Computed values

PBE0-D3(BJ) gives gaseous [Sc(OMe)3]2 a shortest centre–ligand Sc–O bond length of 1.869 Å, a longest center-to-ligand Sc-O distance of 2.074 Å, an intrinsic atomic orbital (IAO) charge of the central Sc atom of 1.39 e, a net Bader charge on the Sc center of 2.11 e and a M–M distance, where M is the central atom of 3.181 Å.